Calculated properties

(110)-oriented tetragonal Ni2Mn3 surface (P4/mmm), 7.8 Å film by r²SCAN+rVV10 → electronic density of states near the Fermi level (within about 0.2 eV) 0.607 states/eV per atom, largest atomic spin magnetic moment 4.311 μB
rhombohedral Zr3Y5N8 (R-3m) by HSE06 hybrid DFT → electronic density of states near the Fermi level (within about 0.4 eV) 0.184 states/eV per atom
(11-20)-oriented rhombohedral HfMgAs2 surface (R3m), 7.6 Å film by r2SCAN meta-GGA → average nearest-neighbor distance ⟨d_NN⟩ 2.600 angstrom, vertical distance between the film's topmost and bottommost nuclei 6.242 angstrom, minimum atomic pair distance r_min 2.549 angstrom
YPtSn (P-62m) by SOGGA (remark: doubtful: it includes the strain energy of another functional's geometry) → formation energy -1.14 eV per atom
monoclinic PdPt7Ge2Si6 (Pm), neutral vacancy on the Pt sublattice (site 4 of 7), 32-atom cell by r2SCAN meta-GGA → average outward breathing displacement of the defect's nearest neighbours -0.117 angstrom, largest host-atom relaxation distance 0.397 angstrom
(010)-oriented orthorhombic Bi2NbCaO8 surface (Cmmm), 10.7 Å film by MACE-MPA-0 (machine-learned potential) → surface energy per unit area 0.38 J m⁻²
AlGa2Mg3, slab cut parallel to the (010) plane, about 7 Å thick ({001} on the underlying tetragonal axes) by DFT (PBEsol) → workfunction 3.62 eV
rhombohedral yttrium orthoscandate (R-3) by HSE06 hybrid DFT → cell parameter a 5.530 angstrom, lattice parameter c 14.70 angstrom, D_calc 4.653 g/cc, average nearest-neighbor distance ⟨d_NN⟩ 2.111 angstrom, minimum atomic pair distance r_min 2.087 angstrom; vs experiment: YScO3 (perovskite, Pnma): density = 4.931 g/cm³ (from unit-cell volume)
Ta7W5 (Cmmm), neutral W-on-Ta antisite (next to 8 Ta), 24-atom cell, W-rich by r2SCAN meta-GGA → energy of formation -0.33 eV
rhombohedral GaIn6N7 (R-3), O-for-N substitution (next to 6 In), 14.3% O by HSE06 hybrid DFT → calculated largest energy gap near the Fermi level 0.518 eV, calculated energy gap between occupied and unoccupied states 0.000 eV
tetragonal SnY5Se4 (I4/m) by DFT (PBEsol) → electronic density of states near the Fermi level (within about 0.4 eV) 0.408 states/eV per atom
ZrNbN2 (P63mc) by HSE06 hybrid DFT → elastic stiffness c33 555.8 GPa, elastic stiffness c44 169.8 GPa, Poisson's ratio from the Hill-averaged bulk and shear moduli 0.275
(101)-oriented tetragonal Fe4RuV5 surface (P4/mmm), 8.5 Å film by DFT (PBEsol) (remark: doubtful) → workfunction 4.51 eV
orthorhombic HgCu2SiS4 (Pmn21) by r2SCAN meta-GGA → cell volume per atom 19.2 Å³ per atom
orthorhombic WNb5 (Cmmm) by r²SCAN+D3(BJ)-ATM → electronic density of states near the Fermi level (within about 0.4 eV) 1.157 states/eV per atom
triclinic AuRbS2O8 (P-1), neutral Cu in an interstitial position, 36-atom cell by DFT-LDA → cell spin magnetic moment 0.999 μB, largest atomic spin magnetic moment 0.482 μB
rhombohedral NbBiBa2O6 (R3), neutral Nb interstitial, 30-atom cell by r2SCAN meta-GGA (remark: doubtful) → cell spin magnetic moment 1 μB
VMn5Ga4 (P4/mmm), (110) surface, 4.0 Å film by DFT (PBEsol) (remark: doubtful) → workfunction 4.67 eV
trigonal In3Co2 (P-3m1), neutral vacancy on the Co sublattice, 30-atom cell, In-rich by HSE06 hybrid DFT (remark: doubtful: it includes the strain energy of another functional's geometry) → energy of formation -1.65 eV
Ga5Al3P8 (Pm), neutral P vacancy (site 3 of 8), 32-atom cell by r2SCAN meta-GGA (remark: doubtful) → cell spin magnetic moment 0.333 μB, largest atomic spin magnetic moment 0.042 μB
Sn8Ge7Si (P1), Pb substituting for Sn (site 3 of 8), 1 in 16 by BEEF-vdW → electronic density of states near the Fermi level (within about 0.4 eV) 0.127 states/eV per atom
SrZn, (001) film, about 12 Å thick, with Hg for the outermost Zn by HSE06 hybrid DFT → electronic density of states near the Fermi level (within about 0.2 eV) 0.683 states/eV per atom
TaNb2Mo5 (I4/mmm), Zr substituting for Nb, 1 in 8 by HSE06 hybrid DFT → substitution energy E_sub 0.71 eV
tetragonal BeMgSi2P4 (I-4) by PET-OMAD-S (machine-learned potential) → cell volume per atom 18.6 Å³ per atom
monoclinic Cu3BiY2O6 (C2/m) by HSE06 hybrid DFT → formation energy -2.02 eV per atom
rhombohedral AlPtW3Nb3 (R3) by N12-SX → electronic density of states near the Fermi level (within about 0.4 eV) 0.772 states/eV per atom
monoclinic WNbS2Se2 (C2/m) by HSE06+D3(BJ) → electronic density of states near the Fermi level (within about 0.4 eV) 0.342 states/eV per atom
orthorhombic Cu2Fe2La3Si4 (Immm), neutral B in an interstitial position, 33-atom cell by DFT (PBEsol) → electronic density of states near the Fermi level (within about 0.4 eV) 0.659 states/eV per atom
triclinic Ga3CdPd8 (P1) by PET-OMat-S (machine-learned potential) → cell volume per atom 15.6 Å³ per atom
orthorhombic CuAg5Au6 (Immm) by EAM (force field) → Hill shear modulus 35.73 GPa, Young's modulus E in the Hill approximation 98.92 GPa, Poisson's ratio from the Hill-averaged bulk and shear moduli 0.384, polycrystalline longitudinal sound velocity 3.553 km s⁻¹, transverse sound velocity v_t of the polycrystalline aggregate 1.540 km s⁻¹, Debye temperature (elastic) 203.9 K
trigonal Zn4Cd4SSe7 (P3m1), neutral F in an interstitial position, 48-atom cell by r²SCAN+D3(BJ)-ATM (remark: doubtful) → cell spin magnetic moment 0.222 μB, largest atomic spin magnetic moment 0.044 μB
(11-20)-oriented trigonal Ni2ScLaSi2 surface (P-3m1), 6.2 Å film by HISS → workfunction 3.82 eV